Calculated properties

| Compound | System | Theory | Remark | Result |
|---|---|---|---|---|
| bare Ru(0001) | reaction Ru(tmm)(CO)3 → C7H5O3Ru* + H* (by C-H scission; Ru(tmm)(CO)3 = tricarbonyl(trimethylenemethane)ruthenium) at a full inhibitor layer of 1-hexene (bound by BuCHCH2 → C6H11* + ½ H2; 4.4 per nm²), 1.57 nm² cell | r2SCAN+rVV10 | an unconfirmed saddle; the inhibitors move aside, over an unknown barrier | q_Bader of the reacting Ru atom at the transition state 0.15 e; q_Bader of the reacting C atom at the transition state -0.39 e; q_Bader of the reacting H atom at the transition state -0.01 e |
| bare Cu(111) | reaction Ru(chd)(CO)3 → Ru(CO)3* + chd* (Ru(chd)(CO)3 = tricarbonyl(1,3-cyclohexadiene)ruthenium) at a full inhibitor layer of acetylacetone (enol) (bound by Hacac → C5H7O2* + ½ H2; 2.7 per nm²), less one molecule per cell,, 1.48 nm² cell | r2SCAN+rVV10 | the inhibitors move aside, over an unknown barrier | q_Bader of the reacting Ru atom at the transition state 0.48 e |
| disordered RuO₂ on Ru(0001) with an OH density of 3.8 nm⁻² (ruthenium native-oxide model) | reaction AlMe3 → C3H8Al* + H* (by C-H scission; AlMe3 = trimethylaluminium), surface cell area 1.57 nm² | r2SCAN+rVV10 | a structure isn't fully relaxed; one patch of a glass that a learned potential made; other bonds change too; the reference surface relaxed to a lower form | q_Bader of the reacting Ru atom at the transition state 1.18 e; q_Bader of the reacting O atom at the transition state -1.04 e; q_Bader of the reacting C atom at the transition state -0.82 e; q_Bader of the reacting H atom at the transition state 0.55 e |